| compound | case | theory | remark | splitting of the top two valence bands at K [meV] | mean electrostatic potential at the upper layer's atoms minus the lower's [mV] |
|---|---|---|---|---|---|
| SMoSe/SeMoS bilayer of Janus MoSSe in the AbA BcB configuration | compressed along the stacking direction at 1 GPa, stacking written bottom first, anions in caps | HSE06 on r²SCAN+rVV10 geometries | not checked against measurements | 56 | -44.3 |